Q: What does r2SCAN+rVV10 give for a full inhibitor layer of butanethiol (bound by BuSH + NH2* → C4H9S* + NH3) on amorphous Si2N2O with 1.7 NH2, 3.4 OH and 3.4 NH per nm² (1.18 nm² cell, 1.7 molecules per nm²) (remark: another form might fill its gaps; one patch of a glass that a learned potential made; the slab has a lower form; this layer may not form)?
A: The mean S-Si bond length to the surface is 2.10 Å, the mean charge of a molecule's largest adsorbed fragment from Bader analysis is -0.70 e and the supercell dipole moment change from the uninhibited surface, positive when the positive end points to the vacuum is -0.23 e Å.

Task: estimate the r2SCAN+rVV10 result for a full inhibitor layer of butanethiol (bound by BuSH + NH2* → C4H9S* + NH3) on low-cristobalite SiO2(101) carrying 4.9 surface-bound NH2 species per nm² (supercell area 1.63 nm², surface density 4.9 molecules per nm²) (remark: the slab has a lower form; this layer may not form).
Answer: mean S-Si bond length to the surface 2.11 Å, mean charge of a molecule's largest adsorbed fragment from Bader analysis -0.71 e and supercell dipole moment change from the uninhibited surface, positive when the positive end points to the vacuum -0.78 e Å